one F atom replacing one O atom in amorphous In-Ga-Zn oxide (In:Ga:Zn atomic ratio 4:2:3), at an O site originally bonded to In at 2.05 Å, In at 2.10 Å, In at 2.11 Å, Fermi level at the conduction band minimum, against ½F2 and ½O2
functional: r²SCAN
remark: a learned potential made the glass; not checked against measurements; one site in one model
defect formation energy E^f[X^q] for q = +1: -1.32 eV

adsorbed MoO(HCl)(NH)Cl on β-phase Mo2N(001) with a mixed Mo–N termination
functional: rev-vdW-DF2
remark: this method missed its lab check; some starts fell apart, so it may be short-lived
E_form (ref. Mo(s), HCl(g), NH3(g), H2O(g), H2(g)): -3.35 eV

Co(tmeda) adsorbed on Si-terminated CoSi2(111) precovered with 16.1 Si per nm², 1.12 nm² cell, tmeda: tetramethylethylenediamine
functional: RPBE//rev-vdW-DF2
remark: the same calculation in rev-vdW-DF2 missed its lab check on clean surfaces
ΔE_form (ref. Co(s), CH4(g), NH3(g), H2(g)): 7.36 eV
shift in adsorption energy vs. the clean surface (positive if weaker): 0.77 eV

one N atom replacing one O atom in amorphous In-Ga-Zn oxide (In:Ga:Zn atomic ratio 1:2:1), at an O site originally bonded to Ga at 1.84 Å, Ga at 1.93 Å, In at 2.10 Å, Zn at 2.30 Å, Fermi level at the conduction band minimum, against ½N2 and ½O2
functional: HISS
remark: a learned potential made the glass; not checked against measurements, and a related check on crystals missed; one site in one model
defect formation energy E^f[X^q] for q = +1: 5.60 eV
defect formation energy E^f[X^q] for q = -1: 2.70 eV

adsorbed Al(C2H5)(acac) on the mixed Al/Ni-terminated NiAl(110) surface, acac: acetylacetonate
functional: optB88-vdW//rev-vdW-DF2
remark: the same calculation in rev-vdW-DF2 missed its lab check
ΔE_form (ref. Al(s), CH4(g), H2O(g), H2(g)): 3.17 eV

CF3C(O)2CHCO adsorbed on the Cu (111) facet
functional: RPBE//rev-vdW-DF2
remark: the same calculation in rev-vdW-DF2 missed its lab check
ΔE_form (ref. H2O(g), CH4(g), HF(g), H2(g)): 10.73 eV

CHCHCO adsorbed on Rh(111)
functional: rev-vdW-DF2
remark: this method missed its lab check
formation energy taking CH4(g), H2O(g) and H2(g) as reference states: 3.23 eV

Al(EtCp)(CH3) adsorbed on Al-terminated RuAl(100)
functional: optB88-vdW//rev-vdW-DF2
remark: the same calculation in rev-vdW-DF2 missed its lab check
E_f [reference phases: Al(s), CH4(g), H2(g)]: 6.28 eV